Calculated properties

Compound & Symmetry & System & Theory & Remark & Substitution energy [eV] \\
\hline
ZrSeTe & - & Bi at the Se position in a sheet, 1 in 12 & PET-MAD-S 1.6 (machine-learned potential) & - & 3.0 \\
BaAg2BiP & P4/nmm & Au substituting for Ag (4-fold site), 1 in 16 & DFT-PBEsol & - & 0.0 \\
orthorhombic Rh$_{3}$CuAl$_{4}$ & #47 & Ni at the Cu position, 1 in 4 & DFT-PBEsol & - & -0.7 \\
orthorhombic Ba$_{5}$P$_{4}$ & #64 & K at the Ba position (14-fold site), 1 in 20 & DFT-HSE06 & - & 1.7 \\
tetragonal Sr$_{2}$ZnGa$_{3}$Al$_{4}$ & #115 & Hg at the Ga position (4-fold site), 1 in 12 & DFT-r2SCAN & - & 0.3 \\
hexagonal Hf$_{4}$ZnGeC$_{2}$ & #187 & Ti at the Hf position (site 2 of 2), 1 in 16 & DFT-PBEsol & - & 0.1 \\
D03 Cu$_{3}$Al & - & Mo at the Al position, 1 in 8 & WC & doubtful: it includes the strain energy of another functional's geometry & 2.9 \\
Au & - & Ir on a lattice site, 1 in 27 & MACE-MPA-0 (machine-learned potential) & - & 1.4 \\